DFT results

1. cubic Nb3Zn in Pm-3n: BEEF-vdW bulk modulus K 157 GPa
2. TaNbN2 in Pmma: MS-B86bl enthalpy of formation -0.97 eV/atom
3. orthorhombic Ba2MgS3 in Immm: hybrid DFT (HSE06) calculated smallest valence-to-conduction band gap at the same k-point 3.109 eV
4. orthorhombic CoRh2Ni3Zn6 in Immm: hybrid DFT (HSE06) cell volume per atom 12.3 Å3/atom
5. rhombohedral Mg2Cd3Se3Te2 in R3m: DFT (PBEsol) elastic stiffness constant C13 31.16 GPa, elastic stiffness constant C33 71.70 GPa, elastic stiffness constant C44 12.16 GPa, Voigt-Reuss-Hill Poisson ratio ν_VRH 0.357, longitudinal sound speed in the polycrystalline material 3.605 km/s, vt (polycrystal) 1.701 km/s
6. MgCd2STe2 in Cm: DFT (PBEsol) me* 0.11 mₑ
7. tetragonal IrCoNi2Si2 in P4mm: hybrid DFT (HSE06) highest spin moment of any atom 1.764 μ_B
8. Cd3In2GaP3Se3 in Cm, at 2 GPa: MACE-MPA-0+D3(BJ) (machine-learned potential) (remark: without LO-TO splitting) highest phonon wavenumber at q = 0 (without LO–TO splitting) 351 cm⁻¹
9. orthorhombic WAl2 in Cmcm: MACE-MPA-0 (machine-learned potential) (remark: without LO-TO splitting) highest phonon wavenumber at q = 0 (without LO–TO splitting) 382 cm⁻¹
10. tetragonal KLiO in P4/nmm: hybrid DFT (HSE06) calculated band gap 4.50 eV
11. trigonal CsKPbF6 in P3m1: DFT-LDA calculated band gap 3.67 eV
12. monoclinic Bi4Te4SeS in P2/m: DFT (r2SCAN) calculated band gap 0.58 eV